Calculated properties

According to GGA-PBEsol, tetragonal CoNiCu₂ (P4mm) has a N(E) within ~0.2 eV of E_F of 0.702 states/eV per atom, an average band velocity magnitude at E_F of 3.492 10⁵ m/s, a spin polarization near E_F of -50.66 % and a maximum local spin moment of 1.571 Bohr magnetons.
At the GGA-PBEsol level, tetragonal SnPbZrNbO₆ (P4mm) (at 5 gigapascals) shows a volume per atom of 13.4 Å^3/atom.
At the GGA-PBEsol level, face-centered cubic silver shows an average band velocity magnitude at E_F of 13.84 10⁵ m/s, a shear modulus (VRH average) of 34.01 GPa, an aggregate Young's modulus Y (VRH) of 92.92 GPa, an elastic tensor component C11 of 135.9 GPa, an elastic tensor component C12 of 105.3 GPa and an elastic tensor component C44 of 57.59 GPa. When it is measured, the shear modulus is 29 GPa (fcc), the Young's modulus is 82.7 GPa (293 K, isotropic aggregate), the C11 is 123 GPa, the C12 is 93 GPa (cubic, single crystal, 298 K, adiabatic) and the C44 is 46 GPa (single crystal, 300 K).
According to GGA-PBEsol, cubic RhCo (Fd3̄m) has a density of 10.96 g/cm³, a mean distance to the closest neighbouring atom of 2.588 angstrom and an a-axis length of 7.321 angstrom.
According to MACE-MPA-0 (machine-learned potential), hexagonal titanium orthosilicate (TiSiO₄) (P6₃mc) (remark: without LO-TO splitting) has a maximum zone-center phonon frequency (no LO-TO splitting) of 1063 cm⁻¹.
According to DFT-LDA, monoclinic GeSi₂N₄ (Pm) has a calculated energy band gap of 3.70 eV.
At the GGA-PBE level, CdMgSSe (P3m1) shows a shear modulus (VRH average) of 16.59 GPa, an aggregate Young's modulus Y (VRH) of 44.73 GPa, an elastic tensor component C11 of 72.83 GPa, an elastic tensor component C12 of 40.46 GPa and an elastic tensor component C13 of 33.64 GPa.
According to GGA-PBE, orthorhombic InGaAlP₃ (Imm2) has a formation energy of -0.41 eV atom⁻¹.
At the revTPSS level, rhombohedral Ge₅Si₉ (R3m) (uniaxial strain ∥ [0001]: +1.5%) shows a calculated energy band gap of 0.37 eV.
According to DFT-LDA, HfZrCN (P3m1) has a N(E) within ~0.2 eV of E_F of 0.432 states/eV per atom and an average band velocity magnitude at E_F of 4.051 10⁵ m/s.
According to optB88-vdW, monoclinic PtPdCo₂Si₄ (Pm) (uniaxial strain ∥ [010]: -1%) has an electronic density of states at the Fermi level N(E_F) of 0.260 states/eV per atom.
According to AM05, tetragonal LaYSc₂O₆ (P4/mmm) has a calculated energy band gap of 2.53 eV.
At the r2SCAN meta-GGA level, hexagonal zirconium thallium carbide (Zr₂TlC) (P6₃/mmc) shows a volume per atom of 18.6 Å^3/atom.
According to GFN1-xTB (tight binding), orthorhombic ordered Zr₀.₂₅Ti₀.₇₅O₂ (C222) (uniaxial strain ∥ [001]: -1%) has a ΔE vs. the undeformed cell of 0.532 meV/atom and an applied uniaxial stress (σ > 0 for tension) of -1.587 GPa.
According to HSE06@PBE, monoclinic SnPtS₄ (P2/m) (biaxially strained by +2% in the (001) plane, cell otherwise fixed) has a calculated direct band gap of 1.795 eV.
According to GFN1-xTB (tight binding), trigonal SnSi₂Ge₃ (P3m1) has an incompressibility of 69 GPa.